With r²SCAN+rVV10, we obtain for tetragonal TaMoCo5Ni [P4/mmm, no. 123] a density of states N(E) averaged over approximately EF ± 0.2 eV of 0.364 states/eV per atom, a spin polarisation near the Fermi level of -44.71 % and a maximum site-projected spin moment of 0.600 μB. With LAK, we obtain for 1T-PtSe2 (+1.12% shear strain between [1-100] and [11-20]) a density of states N(E) averaged over approximately EF ± 0.2 eV of 0.097 states/eV per atom. With HSE06, we obtain for Cu3Mg [Pm-3m] a density of states N(E) averaged over approximately EF ± 0.2 eV of 0.243 states/eV per atom. Calculations on trigonal Ti3TaMg2C2 [P3m1, no. 156] with PBEsol yield a density of states N(E) averaged over approximately EF ± 0.2 eV of 0.785 states/eV per atom, a Hill-averaged shear modulus GH of 57.53 GPa, a Young's modulus E in the Hill approximation of 147.1 GPa, an elastic stiffness constant C11 of 239.8 GPa, an elastic stiffness constant C12 of 52.10 GPa and an elastic stiffness constant C13 of 57.56 GPa.